Calculated properties

1. SiGe3C6 in Cm: hybrid DFT (HSE06) (remark: doubtful: it includes the strain energy of another functional's geometry) formation energy referenced to the Cm phases of Si2C3 and Ge2C3 7.114 meV atom⁻¹
2. SiGeC3 in Cm: DFT-PBEsol formation energy referenced to the Cm phases of Si2C3 and Ge2C3 -1.827 meV atom⁻¹